Simulation summary

Task: estimate the r2SCAN result for Ti2Ge2N [P63mc].
Answer: net magnetization 0.0 μ_B/atom

Task: estimate the r2SCAN result for the gadolinium boride Gd2B5 [P21/c].
Answer: net magnetization 0.0 μ_B/atom

Task: estimate the r2SCAN+rVV10 result for the rubidium scandium sulfide Rb4Sc15S21 [Cm].
Answer: net magnetization 0.0 μ_B/atom

Q: What does r2SCAN give for YNi11Si [C2/m]?
A: The net magnetization is 0.4 μ_B/atom.

Task: estimate the r2SCAN result for the yttrium platinum antimonide YPt5Sb [R-3].
Answer: net magnetization 0.0 μ_B/atom

Q: What does r2SCAN give for Na2YIr4Si4 [I4/mmm]?
A: The net magnetization is 0.0 μ_B/atom.

Task: estimate the HSE06 result for nickel stannate [Ibca].
Answer: net magnetization 0.0 μ_B/atom

Q: What does PBEsol give for Tl2Cu5Te5 [Cmcm]?
A: The net magnetization is 0.0 μ_B/atom.

Q: What does r2SCAN give for Mn4TiN5 [I4/m]?
A: The net magnetization is 0.0 μ_B/atom.

Q: What does r2SCAN+rVV10 give for Mg2Be6PoTe7 [P-4m2]?
A: The net magnetization is 0.0 μ_B/atom.

Task: estimate the r2SCAN result for scheelite-type lutetium orthovanadate.
Answer: net magnetization 0.0 μ_B/atom

Q: What does HSE06 give for Pd2SeI2 [I41/amd]?
A: The net magnetization is 0.0 μ_B/atom.

Task: estimate the r2SCAN result for Pd2PtB [Pnma].
Answer: net magnetization 0.0 μ_B/atom

Task: estimate the HSE06 result for Ti2CuAu3In2 [P-4m2].
Answer: net magnetization 0.0 μ_B/atom

Q: What does rev-vdW-DF2 give for the yttrium carbide Y3C [Immm]?
A: The net magnetization is 0.0 μ_B/atom.

Q: What does r2SCAN give for KNa3Pd4P8 [P-1]?
A: The net magnetization is 0.0 μ_B/atom.

Task: estimate the r2SCAN+rVV10 result for (NO2)IrF6 [Cmmm].
Answer: net magnetization 0.0 μ_B/atom

Q: What does r2SCAN+rVV10 give for the cesium actinium telluride CsAcTe2 [R-3m]?
A: The net magnetization is 0.0 μ_B/atom.

Task: estimate the r2SCAN+rVV10 result for InSn2Te2Br [P21/m].
Answer: net magnetization 0.0 μ_B/atom

Task: estimate the r2SCAN+D4 result for the platinum bismuth antimonide PtBiSb [P3m1].
Answer: net magnetization 0.0 μ_B/atom

Task: estimate the r2SCAN result for Li5W7Si4N18 [P3m1] (remark: the magnetic order is undecided).
Answer: net magnetization 0.0 μ_B/atom

Q: What does r2SCAN give for intermetallic ScGa2Al3 [P4/mmm]?
A: The net magnetization is 0.0 μ_B/atom.

Task: estimate the r2SCAN result for the vanadium nickel boride VNiB [Cmcm].
Answer: net magnetization 0.0 μ_B/atom

Task: estimate the r2SCAN+rVV10 result for Zn2InGaSb2Te2 [P1].
Answer: net magnetization 0.0 μ_B/atom

Task: estimate the r2SCAN result for CuHf4S8 [P3m1].
Answer: net magnetization 0.0 μ_B/atom

Task: estimate the r2SCANh result for CuMg23Mo7ReN32 [Cm].
Answer: net magnetization 0.0 μ_B/atom

Task: estimate the r2SCAN result for the thallium rhodium ruthenium oxide Tl4RhRu3O14 [Pmna] (remark: the magnetic order is undecided).
Answer: net magnetization 0.0 μ_B/atom

Task: estimate the r2SCAN result for Cd3(BO3)N [R3m].
Answer: net magnetization 0.0 μ_B/atom

Q: What does r2SCAN give for the cesium cadmium sulfide Cs2Cd3S4 [Ibam]?
A: The net magnetization is 0.0 μ_B/atom.

Q: What does r2SCANh give for the barium thorium aluminum arsenide BaThAlAs3 [Pnma]?
A: The net magnetization is 0.0 μ_B/atom.

Q: What does r2SCAN give for the zirconium titanium oxide ZrTi3O8 [Pca21]?
A: The net magnetization is 0.0 μ_B/atom.

Task: estimate the r2SCAN result for the scandium cobalt germanide ScCoGe [Pnma].
Answer: net magnetization 0.0 μ_B/atom